Computed values

Crystal & System & Theory & Remark & Result \\
\hline
tetragonal (P42/nmc) Hf0.5Zr0.5O2 with La on 6.25% of the cation sites and compensating vacancies on 1.56% of the O sites & clamped to the polar phase's (111) plane at -2% biaxial strain, in its own lowest orientation, one quasi-random Hf15Zr15La2O63 cell & r²SCAN+rVV10 & the tetragonal cell is distorted, and is tetragonal only on average & La effective coordination number 7.4; average first-shell bond length of La 2.435 angstrom; Hf effective coordination number 6.5; average first-shell bond length of Hf 2.127 angstrom; Zr effective coordination number 6.4; average first-shell bond length of Zr 2.134 angstrom \\
anatase-phase TiO$_2$ with 2 La substituted for Ti and 2 H inserted interstitially in a cell of 8 formula units & lowest-energy arrangement identified, zero stress, space group P-1 & r²SCAN+rVV10 & not checked against measurements; the anatase cell is partly reconstructed & effective coordination number (ECoN) of La 6.8; largest deviation of La from its ideal lattice site 0.74 angstrom; largest deviation of O from its ideal lattice site 1.31 angstrom; average bond length d$_{av}$ of H 0.973 angstrom; shortest bond distance involving hydrogen 0.973 angstrom; effective coordination number (ECoN) of H 1 \\
La,Y-codoped t-Hf$_{0.5}$Zr$_{0.5}$O$_2$ (P42/nmc) with 6.25% La and 6.25% Y on the cation sublattice and 3.12% of O sites vacant for charge compensation & unstressed, disorder represented by a single Hf$_{14}$Zr$_{14}$La$_2$Y$_2$O$_{62}$ quasirandom cell & r²SCAN+rVV10 & - & La effective coordination number 7.9; average first-shell bond length of La 2.425 angstrom; Hf effective coordination number 6.5; average first-shell bond length of Hf 2.137 angstrom; Zr effective coordination number 6.9; average first-shell bond length of Zr 2.162 angstrom \\
(La, Ta)-codoped t-HfO$_2$ (P42/nmc) with dopants on 3.12% and 3.12% of cation sites, respectively & unstressed, disorder represented by a single Hf$_{30}$LaTaO$_{64}$ quasirandom cell & r²SCAN+rVV10 & the tetragonal cell is distorted, and is tetragonal only on average & La effective coordination number 7.8; average first-shell bond length of La 2.403 angstrom; Hf effective coordination number 6.5; average first-shell bond length of Hf 2.131 angstrom; Ta effective coordination number 5.6; average first-shell bond length of Ta 1.996 angstrom \\
monoclinic (P21/c) ZrO2 with La on 6.25% of the cation sites, Y on 6.25% of the cation sites and compensating vacancies on 3.12% of the O sites & stress-free, one quasi-random Zr28La2Y2O62 cell & r²SCAN+rVV10 & - & La effective coordination number 7.0; average first-shell bond length of La 2.421 angstrom; Zr effective coordination number 6.5; average first-shell bond length of Zr 2.139 angstrom; Y effective coordination number 6.1; average first-shell bond length of Y 2.249 angstrom \\
Hf$_{0.5}$Zr$_{0.5}$O$_2$ in the monoclinic P21/c phase with cation-site fractions of 12.5% La and 6.25% Ce and a compensating O-site vacancy fraction of 3.12% & unstressed, disorder represented by a single Hf$_{13}$Zr$_{13}$La$_4$Ce$_2$O$_{62}$ quasirandom cell & r²SCAN+rVV10 & - & La effective coordination number 6.7; average first-shell bond length of La 2.398 angstrom; Hf effective coordination number 6.4; average first-shell bond length of Hf 2.123 angstrom; Zr effective coordination number 6.5; average first-shell bond length of Zr 2.144 angstrom \\
monoclinic P21/c HfO$_2$ with 12.5% cation-site La doping and 3.12% of O sites vacant for charge compensation & unstressed, disorder represented by a single Hf$_{28}$La$_4$O$_{62}$ quasirandom cell & r²SCAN+rVV10 & - & La effective coordination number 6.6; average first-shell bond length of La 2.392 angstrom; Hf effective coordination number 6.5; average first-shell bond length of Hf 2.123 angstrom; O effective coordination number 3.3; average first-shell bond length of O 2.137 angstrom \\
polar orthorhombic (Pca21) Hf0.5Zr0.5O2 with La on 12.5% of the cation sites, Ge on 6.25% of the cation sites and compensating vacancies on 3.12% of the O sites & stress-free, one quasi-random Hf13Zr13La4Ge2O62 cell & r²SCAN+rVV10 & - & La effective coordination number 6.9; average first-shell bond length of La 2.416 angstrom; Hf effective coordination number 6.5; average first-shell bond length of Hf 2.127 angstrom; Zr effective coordination number 6.2; average first-shell bond length of Zr 2.131 angstrom \\
monoclinic P21/c ZrO$_2$ with 6.25% cation-site La doping and 1.56% of O sites vacant for charge compensation & polar-phase (111) in-plane lattice, ε$_∥$ = +2%, this phase in its lowest-energy epitaxial orientation, single quasirandom Zr$_{30}$La$_2$O$_{63}$ supercell & r²SCAN+rVV10 & - & La effective coordination number 6.1; average first-shell bond length of La 2.376 angstrom; Zr effective coordination number 6.6; average first-shell bond length of Zr 2.140 angstrom; O effective coordination number 3.3; average first-shell bond length of O 2.143 angstrom \\
vacancy-compensated antipolar Pbca-ZrO$_2$ (6.25 cation% La, 3.12 cation% Ge, 1.56% of O sites vacant) & unstressed, disorder represented by a single Zr$_{29}$La$_2$GeO$_{63}$ quasirandom cell & r²SCAN+rVV10 & - & La effective coordination number 6.7; average first-shell bond length of La 2.406 angstrom; Zr effective coordination number 6.6; average first-shell bond length of Zr 2.146 angstrom; Ge effective coordination number 5.2; average first-shell bond length of Ge 1.905 angstrom \\
polar o-HfO$_2$ co-doped on the cation sublattice with La (12.5%) and Ta (12.5%) & unstressed, disorder represented by a single Hf$_{24}$La$_4$Ta$_4$O$_{64}$ quasirandom cell & r²SCAN+rVV10 & the polar phase is strongly distorted & La effective coordination number 7.1; average first-shell bond length of La 2.396 angstrom; Hf effective coordination number 6.4; average first-shell bond length of Hf 2.127 angstrom; Ta effective coordination number 5.6; average first-shell bond length of Ta 1.981 angstrom \\
La-doped polar orthorhombic ZrO$_2$ (Pca2₁) with La on 6.25% of cation sites and charge-compensating vacancies on 1.56% of O sites & unstressed, disorder represented by a single Zr$_{30}$La$_2$O$_{63}$ quasirandom cell & r²SCAN+rVV10 & - & La effective coordination number 6.6; average first-shell bond length of La 2.395 angstrom; Zr effective coordination number 6.6; average first-shell bond length of Zr 2.144 angstrom; O effective coordination number 3.3; average first-shell bond length of O 2.149 angstrom \\
polar orthorhombic (Pca21) HfO2 with La on 12.5% of the cation sites, Ce on 6.25% of the cation sites and compensating vacancies on 3.12% of the O sites & stress-free, one quasi-random Hf26La4Ce2O62 cell & r²SCAN+rVV10 & the polar phase is strongly distorted & La effective coordination number 7.1; average first-shell bond length of La 2.421 angstrom; Hf effective coordination number 6.5; average first-shell bond length of Hf 2.130 angstrom; Ce effective coordination number 7.4; average first-shell bond length of Ce 2.321 angstrom \\
HfO$_2$ with the monoclinic P21/c structure and dual cation substitution by La (12.5%) and W (6.25%) & unstressed, disorder represented by a single Hf$_{26}$La$_4$W$_2$O$_{64}$ quasirandom cell & r²SCAN+rVV10 & the monoclinic phase is strongly distorted & La effective coordination number 6.8; average first-shell bond length of La 2.395 angstrom; Hf effective coordination number 6.1; average first-shell bond length of Hf 2.109 angstrom; W effective coordination number 5.6; average first-shell bond length of W 1.906 angstrom \\
Hf$_{0.5}$Zr$_{0.5}$O$_2$ with the monoclinic P21/c structure and dual cation substitution by La (6.25%) and P (6.25%) & unstressed, disorder represented by a single Hf$_{14}$Zr$_{14}$La$_2$P$_2$O$_{64}$ quasirandom cell & r²SCAN+rVV10 & - & La effective coordination number 6.2; average first-shell bond length of La 2.366 angstrom; Hf effective coordination number 6.3; average first-shell bond length of Hf 2.113 angstrom; Zr effective coordination number 6.5; average first-shell bond length of Zr 2.137 angstrom \\
monoclinic P21/c ZrO$_2$ with 12.5% cation-site La doping and 3.12% of O sites vacant for charge compensation & polar-phase (001) in-plane lattice, ε$_∥$ = +2%, this phase in its lowest-energy epitaxial orientation, single quasirandom Zr$_{28}$La$_4$O$_{62}$ supercell & r²SCAN+rVV10 & - & La effective coordination number 6.6; average first-shell bond length of La 2.397 angstrom; Zr effective coordination number 6.5; average first-shell bond length of Zr 2.138 angstrom; O effective coordination number 3.3; average first-shell bond length of O 2.152 angstrom \\
polar orthorhombic (Pca21) HfO2 with La on 3.12% of the cation sites and F on 1.56% of the anion sites & stress-free, one quasi-random Hf31LaO63F cell & r²SCAN+rVV10 & - & La effective coordination number 6.8; average first-shell bond length of La 2.355 angstrom; Hf effective coordination number 6.8; average first-shell bond length of Hf 2.133 angstrom; O effective coordination number 3.4; average first-shell bond length of O 2.135 angstrom \\
HfO$_2$ with the monoclinic P21/c structure and dual cation substitution by La (6.25%) and Ta (6.25%) & polar-phase (001) in-plane lattice, ε$_∥$ = 0%, this phase in its lowest-energy epitaxial orientation, single quasirandom Hf$_{28}$La$_2$Ta$_2$O$_{64}$ supercell & r²SCAN+rVV10 & - & La effective coordination number 6.6; average first-shell bond length of La 2.346 angstrom; Hf effective coordination number 6.7; average first-shell bond length of Hf 2.128 angstrom; Ta effective coordination number 6.5; average first-shell bond length of Ta 2.043 angstrom \\
tetragonal P42/nmc ZrO$_2$ with La substituting 3.12% of the cation sites and F substituting 1.56% of the anion sites & unstressed, disorder represented by a single Zr$_{31}$LaO$_{63}$F quasirandom cell & r²SCAN+rVV10 & - & La effective coordination number 7.8; average first-shell bond length of La 2.404 angstrom; Zr effective coordination number 6.6; average first-shell bond length of Zr 2.153 angstrom; O effective coordination number 3.3; average first-shell bond length of O 2.157 angstrom \\
antipolar orthorhombic (Pbca) ZrO2 with La on 3.12% of the cation sites, Al on 3.12% of the cation sites and compensating vacancies on 1.56% of the O sites & stress-free, one quasi-random Zr30LaAlO63 cell & r²SCAN+rVV10 & - & La effective coordination number 6.6; average first-shell bond length of La 2.433 angstrom; Zr effective coordination number 6.7; average first-shell bond length of Zr 2.145 angstrom; Al effective coordination number 5.6; average first-shell bond length of Al 1.964 angstrom \\
La,Sc-codoped t-HfO$_2$ (P42/nmc) with 3.12% La and 3.12% Sc on the cation sublattice and 1.56% of O sites vacant for charge compensation & unstressed, disorder represented by a single Hf$_{30}$LaScO$_{63}$ quasirandom cell & r²SCAN+rVV10 & the tetragonal cell is distorted, and is tetragonal only on average & La effective coordination number 7.9; average first-shell bond length of La 2.478 angstrom; Hf effective coordination number 6.6; average first-shell bond length of Hf 2.131 angstrom; Sc effective coordination number 7.6; average first-shell bond length of Sc 2.228 angstrom \\
4-formula-unit SrTiO$_3$ perovskite supercell with 1 La substituted for Sr and 1 Al for Ti & most stable configuration found, (001)-oriented film pseudomorphic on SrVO$_3$, P2 symmetry & r²SCAN+rVV10 & not checked against measurements; for one orientation of the dopants & effective coordination number (ECoN) of La 10.9; largest deviation of La from its ideal lattice site 0.09 angstrom; average bond length d$_{av}$ of Ti 1.943 angstrom; shortest bond distance involving titanium 1.927 angstrom; effective coordination number (ECoN) of Ti 6; largest deviation of Ti from its ideal lattice site 0.03 angstrom \\
8-formula-unit CaTiO$_3$ perovskite supercell with 3 La substituted for Ca and 3 Al for Ti & single quasirandom supercell with P1 symmetry at zero stress & r²SCAN+rVV10 & not checked against measurements & effective coordination number (ECoN) of La 9.7; largest deviation of La from its ideal lattice site 0.16 angstrom; average bond length d$_{av}$ of Ti 1.942 angstrom; shortest bond distance involving titanium 1.866 angstrom; effective coordination number (ECoN) of Ti 5.9; largest deviation of Ti from its ideal lattice site 0.10 angstrom \\
La,Al-codoped t-Hf$_{0.5}$Zr$_{0.5}$O$_2$ (P42/nmc) with 3.12% La and 3.12% Al on the cation sublattice and 1.56% of O sites vacant for charge compensation & unstressed, disorder represented by a single Hf$_{15}$Zr$_{15}$LaAlO$_{63}$ quasirandom cell & r²SCAN+rVV10 & the tetragonal cell is distorted, and is tetragonal only on average & La effective coordination number 8.9; average first-shell bond length of La 2.517 angstrom; Hf effective coordination number 6.8; average first-shell bond length of Hf 2.143 angstrom; Zr effective coordination number 6.5; average first-shell bond length of Zr 2.139 angstrom \\
tetragonal (P42/nmc) Hf0.75Zr0.25O2 with La on 6.25% of the cation sites and compensating vacancies on 1.56% of the O sites & stress-free, one quasi-random Hf23Zr7La2O63 cell & r²SCAN+rVV10 & the tetragonal cell is distorted, and is tetragonal only on average; the atoms moved further after the cell was relaxed, which leaves some stress & La effective coordination number 7.8; average first-shell bond length of La 2.440 angstrom; Hf effective coordination number 6.6; average first-shell bond length of Hf 2.132 angstrom; Zr effective coordination number 6.9; average first-shell bond length of Zr 2.157 angstrom \\
antipolar orthorhombic (Pbca) HfO2 with La on 18.8% of the cation sites and compensating vacancies on 4.69% of the O sites & stress-free, one quasi-random Hf26La6O61 cell & r²SCAN+rVV10 & the antipolar phase is strongly distorted & La effective coordination number 7.1; average first-shell bond length of La 2.441 angstrom; Hf effective coordination number 6.5; average first-shell bond length of Hf 2.127 angstrom; O effective coordination number 3.2; average first-shell bond length of O 2.148 angstrom \\
8-formula-unit SrTiO$_3$ perovskite supercell with 4 La substituted for Sr and 4 Sc for Ti & single quasirandom supercell with P1 symmetry at zero stress & r²SCAN+rVV10 & not checked against measurements & effective coordination number (ECoN) of La 7.9; largest deviation of La from its ideal lattice site 0.22 angstrom; average bond length d$_{av}$ of Ti 1.955 angstrom; shortest bond distance involving titanium 1.891 angstrom; effective coordination number (ECoN) of Ti 5.7; largest deviation of Ti from its ideal lattice site 0.11 angstrom \\
ZrO$_2$ in the monoclinic P21/c phase with cation-site fractions of 12.5% La and 6.25% Si and a compensating O-site vacancy fraction of 3.12% & unstressed, disorder represented by a single Zr$_{26}$La$_4$Si$_2$O$_{62}$ quasirandom cell & r²SCAN+rVV10 & - & La effective coordination number 6.5; average first-shell bond length of La 2.394 angstrom; Zr effective coordination number 6.3; average first-shell bond length of Zr 2.134 angstrom; Si effective coordination number 4.0; average first-shell bond length of Si 1.663 angstrom \\
Hf$_{0.5}$Zr$_{0.5}$O$_2$ with the monoclinic P21/c structure and dual cation substitution by La (12.5%) and Nb (12.5%) & unstressed, disorder represented by a single Hf$_{12}$Zr$_{12}$La$_4$Nb$_4$O$_{64}$ quasirandom cell & r²SCAN+rVV10 & the monoclinic phase is strongly distorted & La effective coordination number 6.5; average first-shell bond length of La 2.352 angstrom; Hf effective coordination number 6.5; average first-shell bond length of Hf 2.130 angstrom; Zr effective coordination number 6.5; average first-shell bond length of Zr 2.140 angstrom \\
polar orthorhombic (Pca21) Hf0.5Zr0.5O2 with La on 18.8% of the cation sites and compensating vacancies on 4.69% of the O sites & stress-free, one quasi-random Hf13Zr13La6O61 cell & r²SCAN+rVV10 & the polar phase is strongly distorted & La effective coordination number 7.2; average first-shell bond length of La 2.447 angstrom; Hf effective coordination number 6.6; average first-shell bond length of Hf 2.135 angstrom; Zr effective coordination number 6.3; average first-shell bond length of Zr 2.134 angstrom \\
vacancy-compensated antipolar Pbca-ZrO$_2$ (12.5 cation% La, 6.25 cation% Ge, 3.12% of O sites vacant) & unstressed, disorder represented by a single Zr$_{26}$La$_4$Ge$_2$O$_{62}$ quasirandom cell & r²SCAN+rVV10 & the antipolar phase is strongly distorted & La effective coordination number 7.2; average first-shell bond length of La 2.434 angstrom; Zr effective coordination number 6.4; average first-shell bond length of Zr 2.141 angstrom; Ge effective coordination number 4.1; average first-shell bond length of Ge 1.809 angstrom \\
polar o-ZrO$_2$ co-doped on the cation sublattice with La (6.25%) and Nb (6.25%) & (001)-oriented film at +2% biaxial strain, single Zr$_{28}$La$_2$Nb$_2$O$_{64}$ special quasirandom structure & r²SCAN+rVV10 & - & La effective coordination number 6.9; average first-shell bond length of La 2.399 angstrom; Zr effective coordination number 6.4; average first-shell bond length of Zr 2.153 angstrom; Nb effective coordination number 5.6; average first-shell bond length of Nb 2.019 angstrom \\